compound & symmetry & case & theory & remark & result \\
\hline
CrPtNi3 & C2/m & (010)-oriented surface, film thickness 5.4 Å & HSE & - & density of states within about 0.2 eV of the Fermi level 0.672 states/eV per atom \\
SrMgAu2Zn2 & P-3m1 & - & GGA-PBEsol & - & volume 20.6 Å³ per atom \\
TaNb2Ir & P42/mmc & neutral iridium on the tantalum site, 32 atoms per supercell & GGA-PBEsol & - & density of states within about 0.4 eV of the Fermi level 0.746 states/eV per atom \\
CaCu5-type YFe5 & - & lutetium replacing yttrium, 1/6 substitution & r²SCAN+rVV10 & - & density of states within about 0.4 eV of the Fermi level 0.748 states/eV per atom; spin polarisation near the Fermi level -60.88 %; net spin moment of the cell 72.92 μB; largest spin moment on one atom 2.818 μB \\
MgCdSSe & Pm & neutral selenium vacancy (next to 3 Cd and 1 Mg), pure-element reservoirs, 32-atom supercell & MS-PBEl & doubtful: it includes the strain energy of another functional's geometry & defect formation energy 2.67 eV \\
ZrSn2S4Se2 & C2/m & - & HSE06+D3(BJ) & - & calculated widest gap near the Fermi level 1.222 eV; calculated gap between filled and empty levels 1.222 eV \\
MgHgZnS3 & Imm2 & - & HSE & - & calculated band gap 2.28 eV \\
Mg6Pd2Cu & P-3m1 & gold replacing copper, 1/4 substitution & GGA-PBEsol & - & density of states within about 0.4 eV of the Fermi level 0.329 states/eV per atom \\